crystal & space group & system & method & D(E) averaged from about 0.2 eV below to about 0.2 eV above EF [states/eV per atom] & electron spin polarization in an energy window around EF [%] & maximum spin magnetic moment on a single atom [μ_B] \\
\hline
Zr3Fe & Cmcm & (100) surface, 4.9 Å film & r²SCAN & 0.815 & -40.60 & 2.514 \\